## Si(110) with a single hydrogen atom chemisorbed on each first-layer silicon atom, etch step (*Si)(*SiH)SiF2 + HF(g) + H2O(g) → (*Si)SiF3 + *SiH2 + H2O(g) (HF breaking the Si-Si chain bond, with H2O as the proton's relay; once the site has reacted with 1 HF), 1.25 nm² supercell
transition-state theory on HSE06-D3(BJ)//r2SCAN+rVV10 results
remark: r2SCAN+rVV10 missed its lab check on barriers; a lower path may exist
log10 of the rate constant of crossing the barrier in s⁻¹ (from the adsorbed state, 25 °C): -12.4
log10 of the rate constant of crossing the barrier in s⁻¹ (from the adsorbed state, 250 °C): -2.4
log10 of the rate constant of crossing the barrier in s⁻¹ (from the adsorbed state, 600 °C): 2.8

## Si0.5Ge0.5(001)-(2×1) with H background coverage around the reaction site, fully strained to Si (−2.0%), reaction Ge2H6(g) → GeH3* + GeH3* (dissociative adsorption) at the two atoms of one dimer (bare Ge and bare Ge), surface cell area 2.36 nm²
transition-state theory on HSE06-D3(BJ)//r2SCAN+rVV10 with a ωB97M-V cluster correction results
remark: r2SCAN+rVV10 missed its lab check on barriers; one random arrangement of the alloy
log10 of the rate constant of crossing the barrier in s⁻¹ (from the adsorbed state, 800 °C): 6.8
log10 of the rate constant of crossing the barrier in s⁻¹ (from the adsorbed state, 1000 °C): 7.7

## hydroxylated (101) surface of α-cristobalite SiO2 with 4.9 single silanol groups nm⁻², etch step (*O)3Si(OH) + HF(g) + H2O(g) → (*O)2SiF(OH) + *OH + H2O(g) (HF breaking the Si-O back bond, with H2O as the proton's relay), surface unit cell of 1.63 nm²
transition-state theory on ωB97M-V//r2SCAN+rVV10 with a CCSD(T) cluster correction results
remark: r2SCAN+rVV10 missed its lab check on barriers; the products lie above the transition state
log10 of the rate constant of crossing the barrier in s⁻¹ (from the adsorbed state, 25 °C): -9.1
log10 of the rate constant of crossing the barrier in s⁻¹ (from the adsorbed state, 250 °C): -0.3
log10 of the rate constant of crossing the barrier in s⁻¹ (from the adsorbed state, 600 °C): 4.3

## β-Si3N4(0001) with 6.0 NH2 and 6.0 NH per nm², etch step (*N)2(*NH)SiF + H2O(g) + H2O(g) → (*N)2SiF(OH)···*NH2 + H2O(g) (H2O adding across the Si-N back bond (to *NH), with a second H2O as the proton's relay), 1.50 nm² cell
transition-state theory on HSE06-D3(BJ)//r2SCAN+rVV10 results
remark: r2SCAN+rVV10 missed its lab check on barriers; a lower path may exist
log10 of the rate constant of crossing the barrier in s⁻¹ (from the adsorbed state, 25 °C): -18.8
log10 of the rate constant of crossing the barrier in s⁻¹ (from the adsorbed state, 250 °C): -5.9
log10 of the rate constant of crossing the barrier in s⁻¹ (from the adsorbed state, 600 °C): 1.0